Calculated properties

Within transition-state theory on rev-vdW-DF2//r2SCAN+rVV10 (no better than guessing on published processes), the initial uptake of bis(ethylcyclopentadienyl)ruthenium after the inhibitor aniline (100 Pa; a full layer wherever it stays) on W(110) (bare) versus SiOCH, represented by methylated amorphous SiO2 with 2.8 Si–CH3 and 1.4 OH per nm² (precursor partial pressure 10 Pa) (remark: this method missed its lab check on sticking probabilities; first steps on ideal surfaces, not a film's selectivity; one patch of a glass that a learned potential made; the slab may have a lower form; this approach missed its lab check on selectivity; uptake on SiOCH is rough; uptake on W(110) may be too high) is found to have a log10(R_W(110)/R_SiOCH) for uptake at 250 °C of 17.2 and a log10(R_W(110)/R_SiOCH) for uptake at 350 °C of 13.7.